DFT results

[DFT-HSE06] AlCaNaO7Si2 (space group Cmm2): computed VBM–CBM gap = 6.46 eV
[DFT-HSE06] AlAsO3 (aluminum arsenite) (space group R-3): net spin moment = 0.00 μ_B/atom
[r2SCANh] Bi16Mg7O48Tl (space group Fmmm): crystal density = 8.10 g/cm3, energy relative to competing phases = 27 meV per atom
[DFT-HSE06] BaZnB2O5 (space group C2): V/N = 13.4 Å³ per atom
[r2SCAN with spin-orbit coupling] SrCaGe (space group Pnma), temperature: 300, doping: 20: n-type conductivity mass at room temperature and a doping level of 10²⁰ cm⁻³ = 0.36 m₀, maximum n-type power factor at room temperature (τ = 10 fs) = 3.2 μW/(cm K²), n-type PF_max (best axis, 300 K, τ = 10 fs) = 6.7 μW/(cm K²), hole conductivity effective mass m*c (p = 10²⁰ cm⁻³, T = 300 K) = 0.83 m₀, power factor S²σ at optimal hole doping at room temperature for a relaxation time of 10 fs = 11.8 μW/(cm K²), p-type PF_max (best axis, 300 K, τ = 10 fs) = 19.5 μW/(cm K²)
[DFT-r2SCAN] Al2InN3 (space group P6_3mc), spin-paired calculation: V/N = 12.1 Å³ per atom
[DFT-r2SCAN] La2O5Sc2 (space group Imma), B at an interstitial site: effective volume of one added boron atom = 23.2 Å³, change in total magnetization of the cell upon insertion of one B atom = 3 μ_B
[an optimally tuned hybrid (PBE-based)] ordered Sn0.5Ge0.5O2 (space group Cmmm): tuned fraction of short-range exact exchange = 25.4 %, spatial spread of the Wannier orbital on which the hybrid functional is tuned = 0.82 Å²